First-principles data

crystal  space group  functional  nearest neighbours (H–O) [Å]  nearest neighbours (S–O) [Å]  nearest neighbours (U–O) [Å]
UO10H2S2  P21/c  r²SCAN  0.99  1.45  1.75